When wolfram (W) [P6$_3$/mmc] is calculated with LAK, the density of states within about 0.2 eV of the Fermi level is 0.750 states/eV per atom.